Computed values

According to HSE06+D3(BJ), a Se vacancy with added O near the interface of amorphous Al₂O₃ on monolayer WSe₂ (1.6 Å into the monolayer WSe2 from interface 1) (remark: one site in one model; includes a wider rearrangement of the stack; an unsure charge correction; this method missed its lab check) has a transition level above valence band of monolayer WSe2 (0/-2) of 1.61 eV. At the HSE06+D3(BJ) level, a V_O+NH defect near the interface of a-HfO₂ on single-layer WSe₂ (2.0 Å into the amorphous HfO2 from interface 1) (remark: one site in one model; one charge is only metastable; the passivant doesn't stay bonded at the defect; this method missed its lab check) shows a transition level above valence band of monolayer WSe2 (0/-1) of 4.32 eV.